Compound; Symmetry; Method; Largest magnetic moment from the spin density integrated over an atomic sphere [μ_B]
intermetallic Mg14FeZn; Amm2; r2SCAN; 3.11
B19 Ti2NiCu; Pmm2; r2SCAN; 0.36